Within harmonic transition-state theory on RPBE//rev-vdW-DF2, Ru(CH2CHCH2)(CH2CCH2)* dissociation into Ru(CH2CHCH2)* and CH2CCH2* on Ru(0001) is found to have a log10 k_f(200 °C) in s⁻¹ of 13.0, a log10 k_f(300 °C) in s⁻¹ of 13.1, a log10 k_f(400 °C) in s⁻¹ of 13.1 and a lg(k_rev/s⁻¹) at 300 °C, site-normalised, unit coverages of 8.9.